Calculated properties

DFT (r2SCAN) gives Pd<sub>3</sub>Au<sub>5</sub> in Cmmm a mass per unit volume of 16.42 g cm⁻³, a signed distance to the hull of all other phases (positive above) of 10 meV per atom, a cohesive energy per atom of 3.77 eV/atom and a DOS(E<sub>F</sub>) of 0.33 per eV per atom. DFT (r2SCAN) predicts that SrAl<sub>2</sub>Te<sub>4</sub> in I422 has a mass per unit volume of 4.56 g cm⁻³, a signed distance to the hull of all other phases (positive above) of 13 meV per atom and a cohesive energy per atom of 3.58 eV/atom. DFT (r2SCAN) gives Ba<sub>5</sub>V<sub>5</sub>O<sub>14</sub> in P-3m1 a mass per unit volume of 5.57 g cm⁻³, a signed distance to the hull of all other phases (positive above) of -2 meV per atom and a cohesive energy per atom of 6.03 eV/atom. DFT (r2SCAN) predicts that Pb<sub>5</sub>Cu<sub>10</sub>Hg<sub>3</sub>Zn<sub>2</sub>S<sub>20</sub> in C2 has a mass per unit volume of 5.86 g cm⁻³, a signed distance to the hull of all other phases (positive above) of 85 meV per atom, a cohesive energy per atom of 3.27 eV/atom and a DOS(E<sub>F</sub>) of 0.23 per eV per atom. DFT (r2SCAN) gives Er<sub>2</sub>ZnGe<sub>3</sub> in P6/mmm a mass per unit volume of 8.64 g cm⁻³, a signed distance to the hull of all other phases (positive above) of 129 meV per atom and a DOS(E<sub>F</sub>) of 0.30 per eV per atom. DFT (PBEsol) predicts that Y<sub>4</sub>GeSe<sub>3</sub> in I4/mmm has a mass per unit volume of 5.89 g cm⁻³, a signed distance to the hull of all other phases (positive above) of -5 meV per atom and a DOS(E<sub>F</sub>) of 0.33 per eV per atom. r²SCAN+rVV10 gives SrLaBi in I4/mmm a mass per unit volume of 6.68 g cm⁻³, a cohesive energy per atom of 3.85 eV/atom and a DOS(E<sub>F</sub>) of 0.666 per eV per atom. DFT (r2SCAN) predicts that MoRh<sub>18</sub>Zn<sub>10</sub>B<sub>8</sub> in P4/mbm has a mass per unit volume of 9.87 g cm⁻³, a signed distance to the hull of all other phases (positive above) of 49 meV per atom, a cohesive energy per atom of 4.96 eV/atom and a DOS(E<sub>F</sub>) of 0.30 per eV per atom. r²SCANh gives Zn<sub>8</sub>Ti<sub>7</sub>GeN<sub>16</sub> in P1 a mass per unit volume of 5.06 g cm⁻³ and a signed distance to the hull of all other phases (positive above) of 5 meV per atom. r²SCAN+U predicts that Ba<sub>7</sub>CaW<sub>16</sub>O<sub>48</sub> in C2/m has a mass per unit volume of 7.09 g cm⁻³ and a signed distance to the hull of all other phases (positive above) of 77 meV per atom. DFT (r2SCAN) predicts that Ti4ZnN2 in P63/mmc has a mass per unit volume of 5.30 g cm⁻³, a signed distance to the hull of all other phases (positive above) of 52 meV per atom, a cohesive energy per atom of 5.50 eV/atom and a DOS(E<sub>F</sub>) of 0.45 per eV per atom. DFT (r2SCAN) gives AlB2-type ZrB2 in P6/mmm a mass per unit volume of 6.07 g cm⁻³, a cohesive energy per atom of 7.09 eV/atom and a DOS(E<sub>F</sub>) of 0.092 per eV per atom. In experiments on ZrB2 (P6/mmm), the density is 6.2 g/cm³ and the cohesive energy is 484.15 kcal/mol (derived from formation enthalpy at 298 K). r²SCAN+rVV10 gives Ba<sub>2</sub>LaInSe<sub>5</sub> in Cmc2<sub>1</sub> a mass per unit volume of 5.52 g cm⁻³, a signed distance to the hull of all other phases (positive above) of 3 meV per atom and a cohesive energy per atom of 4.71 eV/atom. DFT (r2SCAN) predicts that YF<sub>2</sub> in I4/mmm has a mass per unit volume of 5.05 g cm⁻³, a cohesive energy per atom of 5.59 eV/atom and a DOS(E<sub>F</sub>) of 0.259 per eV per atom. r²SCAN+rVV10 predicts that CsLu<sub>3</sub>Cu<sub>2</sub>Te<sub>6</sub> in P-3m1 has a mass per unit volume of 7.04 g cm⁻³, a signed distance to the hull of all other phases (positive above) of 71 meV per atom and a cohesive energy per atom of 4.26 eV/atom. r²SCAN+rVV10 predicts that SrNH in Pnma has a mass per unit volume of 4.16 g cm⁻³, a signed distance to the hull of all other phases (positive above) of -129 meV per atom and a cohesive energy per atom of 3.90 eV/atom. r²SCAN+rVV10 predicts that Cd<sub>3</sub>Mo(H<sub>2</sub>PO<sub>3</sub>)<sub>8</sub>·4H<sub>2</sub>O in P1 has a mass per unit volume of 2.95 g cm⁻³, a signed distance to the hull of all other phases (positive above) of 65 meV per atom and a cohesive energy per atom of 4.15 eV/atom. DFT (r2SCAN) predicts that SrNiIn<sub>4</sub> in Cmcm has a mass per unit volume of 7.13 g cm⁻³, a signed distance to the hull of all other phases (positive above) of 15 meV per atom, a cohesive energy per atom of 3.06 eV/atom and a DOS(E<sub>F</sub>) of 0.37 per eV per atom. DFT (r2SCAN) predicts that ZnIn2Te4 in I-4 has a mass per unit volume of 5.56 g cm⁻³, a signed distance to the hull of all other phases (positive above) of -16 meV per atom and a cohesive energy per atom of 2.70 eV/atom. Measurements on it find a density of 5.83 g/cm³ (defect chalcopyrite). r²SCAN+rVV10 predicts that La<sub>2</sub>InO<sub>2</sub> in I4/mmm has a mass per unit volume of 6.03 g cm⁻³, a signed distance to the hull of all other phases (positive above) of 36 meV per atom and a cohesive energy per atom of 6.04 eV/atom. DFT (r2SCAN) predicts that SrCa<sub>3</sub>Ti<sub>4</sub>O<sub>12</sub> in Pm has a mass per unit volume of 4.32 g cm⁻³, a signed distance to the hull of all other phases (positive above) of 11 meV per atom and a cohesive energy per atom of 6.48 eV/atom. DFT (r2SCAN) gives Cu<sub>2</sub>Ga<sub>2</sub>SeS<sub>3</sub> in C2 a mass per unit volume of 4.74 g cm⁻³, a signed distance to the hull of all other phases (positive above) of 5 meV per atom and a cohesive energy per atom of 3.78 eV/atom. r²SCAN+rVV10 predicts that Tb<sub>5</sub>Se<sub>6</sub> in C2/m has a mass per unit volume of 7.46 g cm⁻³, a signed distance to the hull of all other phases (positive above) of 14 meV per atom and a DOS(E<sub>F</sub>) of 0.30 per eV per atom. DFT (r2SCAN) gives Li<sub>4</sub>Cu<sub>3</sub>Mn<sub>3</sub>Sb<sub>2</sub>O<sub>16</sub> in Cm a mass per unit volume of 5.17 g cm⁻³, a signed distance to the hull of all other phases (positive above) of 49 meV per atom and a cohesive energy per atom of 4.49 eV/atom.